DFT results

Formula	Symmetry	Case	Theory	E(+1/0) - E_VBM [eV]	E_CBM - E(+1/0) [eV]
AgF₄NaZn	Imma	zinc-on-sodium antisite	HSE06	3.58	0.20